Simulation summary

r²SCAN+rVV10 gives one Ga atom on free-standing monolayer 1H-WSe2 with O in place of one Se of the upper face (at the transition state for passing through) a sheet deformation energy of 5.64 eV.
r²SCAN+rVV10 predicts that one Ta atom on suspended single-layer 1H-MoSe$_{2}$ with two adjacent Se2 double vacancies, each an empty column (at the energy maximum along the penetration reaction coordinate) has a sheet deformation energy of 1.86 eV.
r²SCAN+rVV10 gives a single P atom on suspended monolayer h-BN with a tetravacancy formed by removing one N and its three nearest neighbours, its 6 edge atoms substituted by O (activated complex for permeation) a deformation energy E$_{def}$ of the sheet of 0.27 eV and a net magnetic moment of 1 Bohr magnetons.
r²SCAN+rVV10 gives one Hf atom on free-standing single-layer h-BN with an SW (55-77) defect (at the energy maximum along the penetration reaction coordinate) (remark: the atom heals the defect) a sheet deformation energy of 0.20 eV.